DFT results

[RPBE ΔSCF on r²SCAN+rVV10 geometries] bare NiAl(110), surface Al atom (bonded to 6 Ni and 4 Al, and to F of the adsorbate; 0.1 Å above the adsorbate-free surface's top heavy atom) beside intact adsorbed TiF4, coverage 1.08 per nm² (remark: its lab check passed, but had no case like this; its calibration, in a metal, may not carry over): core-level Al 2p3/2 binding energy (from the Fermi level, calibrated to one measured line) = 73.02 eV
[PBEsol ΔSCF on r²SCAN+rVV10 geometries] bare α-Al2O3(0001), surface Al atom (bonded to 3 O, and to O of the adsorbate; 0.2 Å above the adsorbate-free surface's top heavy atom) beside intact adsorbed N2O, coverage 0.73 per nm² (remark: its calibration, in a metal, may not carry over): core-level Al 2p3/2 binding energy (from the vacuum level of the adsorbate-free surface, calibrated to one measured line) = 78.84 eV
[r²SCAN ΔSCF on r²SCAN+rVV10 geometries] bare RuAl(110), surface Al atom (bonded to 6 Ru and 2 Al, and to O of the adsorbate; level with the adsorbate-free surface's top heavy atom) beside reacted SOCl2 (split into OS (on Al and Ru) and 2 × Cl (on Al and Ru)), coverage 1.00 per nm² (remark: its lab check passed, but had no case like this; its calibration, in a metal, may not carry over; other products may be lower): core-level Al 2p3/2 binding energy (from the Fermi level, calibrated to one measured line) = 72.28 eV